We ran r2SCAN+rVV10 on Ba2PbF6(0 0 1) surface (Immm) (film thickness 6.4 Å) and found that its surface energy is 0.62 J/m2.
We ran GGA-PBEsol on the (001) surface of Ta2MoGe2Si4 (C2) (19.8 Å film) and found that its surface energy is 2.13 J/m2.
We ran r²SCAN on BaIrIn2(1 1 0) surface (Cmcm) (film thickness 8.2 Å) and found that its surface energy is 0.92 J/m2.
When the (10-11) surface of Ag5Al2 (R-3m) (7.5 Å film) is calculated with GGA-PBEsol, the surface energy is 1.12 J/m2.
When Cd2ZnS3(10-10) surface (P6_3mc) (film thickness 6.9 Å) is calculated with PET-MAD-S 1.6 (machine-learned potential), the surface energy is 0.38 J/m2.
We ran r²SCAN on La3Al2Sn2(1 0 0) surface (Immm) (film thickness 11.0 Å) and found that its surface energy is 1.01 J/m2.
We ran rev-vdW-DF2 on the (110) surface of ZrAgAl (Cmcm) (9.1 Å film) (remark: doubtful: it includes the strain energy of another functional's geometry) and found that its surface energy is 1.85 J/m2.
When MgCd2Hg2S5(1 0 0) surface (I-4m2) (film thickness 8.3 Å) is calculated with LDA (remark: doubtful: it includes the strain energy of another functional's geometry), the surface energy is 0.55 J/m2.